DFT results

We ran DFT-LDA on Li6UO6 (R-3) and found that its average high-frequency dielectric constant is 3.188, its direction-averaged n(0) is 1.785 and its optical birefringence (extraordinary minus ordinary) is -0.067.

We ran DFT (PBEsol) on BaGa2Se2Te2 (Cccm) (remark: doubtful) and found that its average high-frequency dielectric constant is 7.708 and its direction-averaged n(0) is 2.776.

We ran EV93 on tetragonal LiBSe$_{2}$ (No. 122) and found that its average high-frequency dielectric constant is 5.909 and its direction-averaged n(0) is 2.431.

We ran DFT (PBEsol) on orthorhombic Ag$_{3}$BrI$_{2}$ (No. 44) (remark: doubtful) and found that its average high-frequency dielectric constant is 5.415 and its direction-averaged n(0) is 2.327.